Computed values

MS1 gives Sr₃Bi₂ (space group P3̄m1) (remark: doubtful: it includes the strain energy of another functional's geometry) a ΔE relative to R3̄ of 28.17 meV atom⁻¹.
DFT (PBEsol) predicts that Ba₂LuBiO₆ (space group C2/m) has a ΔE relative to R3̄ of -0.19 meV atom⁻¹.